DFT results

DD-RSH-CAM with spin-orbit coupling run on B3 BeTe finished: calculated band-gap energy = 2.64 eV; vs experimental value: band gap 2.8 eV (indirect)
r²SCAN run on LiTi4C3ON [No. 160], (0001) surface finished: surface formation energy = 0.90 J/m2
r2SCAN+U run on Sr6PbFe4O10Cl6 [No. 123] finished: formation energy per atom = -2.39 eV/atom
r2SCAN+U run on Sr2TiVO6 [No. 139] (remark: without LO-TO splitting) finished: top zone-centre optical mode = 830 cm⁻¹
HSE06 with spin-orbit coupling, on the junction's k-mesh run on InGaAsP [No. 24], donors: 5, acceptors: 5, bias: 0.3 finished: calculated band gap of the junction material with spin-orbit coupling = 1.25 eV
r²SCAN run on YV(BO3)2 [No. 148] (remark: the magnetic order is undecided) finished: maximum on-site magnetic moment = 1.57 Bohr magnetons, μ0M = 0.23 T, energy by which FM order is favored over the best competing order = 1 meV per magnetic atom
r2SCAN+rVV10 run on zinc-blende MnTe (remark: without scattering by spins) finished: κL along a at 300 K (BTE, r2SCAN) = 9.37 W m-1 K-1, phonon thermal conductivity along b at 300 K from r²SCAN Boltzmann transport calculations = 9.37 W m-1 K-1, lattice thermal conductivity along the c axis at 300 K (BTE, r2SCAN) = 9.37 W m-1 K-1, mean κ_lat at 300 K with no phonon–isotope scattering (r2SCAN phonon BTE) = 9.61 W m-1 K-1, maximum directional lattice thermal conductivity at 300 K from the Boltzmann transport equation with r2SCAN = 9.37 W m-1 K-1; vs experimental value: MnTe (P63/mmc): thermal conductivity 0.013 W/(cm K) (298 K, stoichiometric)
HSE06 run on BaAl4SnTe8 [No. 5] finished: calculated band-gap energy = 2.21 eV
r²SCAN run on HfNb6Mo5 [No. 156] finished: ρ_calc = 9.83 g/cm3, energy relative to the most stable decomposition products = 41 meV atom⁻¹, Fermi-level density of states = 0.99 per eV per atom
r2SCAN+rVV10 run on AgCuHgSnTe4 [No. 82], (114) surface finished: surface formation energy = 0.46 J/m2
r²SCAN run on ScHO [No. 216] finished: atomic volume = 9.8 Å³/atom
HSEsol run on ordered Ge0.75Si0.25O2 [No. 71] finished: atomic volume = 8.7 Å³/atom
r²SCAN run on CsHg2AlTe4 [No. 152], temperature: 300 finished: lattice thermal conductivity along the c axis at 300 K (BTE, r2SCAN) = 0.18 W m-1 K-1
r²SCAN run on Ga2Al5P5S3 [No. 26], (010) surface finished: surface formation energy = 0.66 J/m2
PBEsol with the coupling to phonons run on Ra3ThHg4 [No. 123] finished: Sommerfeld coefficient = 18.22 mJ/(mol K²)
r²SCAN run on LiAl4O5(OH)3 [No. 6] finished: static dielectric constant = 8.2